formula, symmetry, system, theory, remark, result
wurtzite GaN, P63mc, "Al on Ga's site next to Li on Ga's site, charge 0, spin 1, about C1 symmetry, nucleus: N with 3 Ga at 1.89 to 1.91 Å and 1 Li at 1.92 Å, 3.4 Å from the atom with the most spin", DD-PBE0 on HSE06 geometries, -, ¹⁴N isotropic hyperfine coupling constant 2.71 MHz; ¹⁴N anisotropic hyperfine constant b (A∥ = a + 2b) 1.75 MHz; ¹⁴N nuclear quadrupole coupling constant -1.64 MHz; spin density integrated over the atom's Voronoi cell 0.078 electrons
AlN, -, "magnesium substitutional on aluminum neighboring a lithium substitutional on aluminum, charge 0, spin 3/2, about Cs symmetry, nucleus: N with 3 Al at 1.86 to 1.87 Å and 1 Li at 2.03 Å, 3.08 Å from the atom with the most spin", DD-PBE0 on HSE06 geometries, -, ¹⁴N isotropic hyperfine coupling constant 5.60 MHz; ¹⁴N anisotropic hyperfine constant b (A∥ = a + 2b) 2.50 MHz; ¹⁴N nuclear quadrupole coupling constant 0.81 MHz; spin density integrated over the atom's Voronoi cell 0.198 electrons
h-BN, "P63/mmc, no. 194", "boron-site vacancy, at the measured lattice, charge 0, spin 1/2, about C2v symmetry, nucleus: N with 3 B at 1.44 to 1.45 Å, 2.38 Å from the atom with the most spin, mean of 4 alike", HSE06 hybrid DFT, may be spin-contaminated, ¹⁴N isotropic hyperfine coupling constant 12.9 MHz; ¹⁴N anisotropic hyperfine constant b (A∥ = a + 2b) 2.72 MHz; spin density integrated over the atom's Voronoi cell 0.042 electrons; N_s↑ − N_s↓ in the atom's PAW sphere 0.005 electrons; spin-up minus spin-down p occupation in the atom's PAW sphere 0.032 electrons